We ran r²SCAN-L on Ba2Si3Zn (Fmmm) and found that its DOS within ~0.4 eV of E_F is 0.408 states/eV per atom. When the (101) surface of Ca4PtAu (P4/mmm) (12.1 Å film) is calculated with r²SCAN+D3(BJ), the γ_surf is 0.61 J/m^2. We ran r²SCAN+D3(BJ) on CdMg2Se4Zn(010) surface (Cm) (film thickness 10.4 Å) and found that its electron affinity (EA) is 3.62 eV. When MoTe8Ti2Zr (P2/m) is calculated with HISS (remark: not the ground state), the largest atomic spin magnetic moment is 2.387 μ_B. We ran PBEsol+DMFT on a (010) film of Ca2MnO4 (around 14 Å in thickness, indices relative to the ordered structure's axes, outermost Ca exchanged for Pb) and found that its calculated band gap is 1.95 eV. When Li12Cu3SeBr14 (Cm) is calculated with r2SCAN, the calculated largest energy gap near the Fermi level is 2.521 eV and the calculated E_LUMO − E_HOMO is 0.000 eV. We ran rev-vdW-DF2 on MgRh3Y2(10-10) surface (P-3m1) (film thickness 8.1 Å) and found that its DOS within ~0.2 eV of E_F is 0.457 states/eV per atom. We ran optB88-vdW on a neutral Se self-interstitial (Se(i)) in AsPd2Se (P2_1/c) (32-atom supercell, referenced to the pure elements) (remark: doubtful: it includes the strain energy of another functional's geometry) and found that its formation energy E_f is 2.47 eV.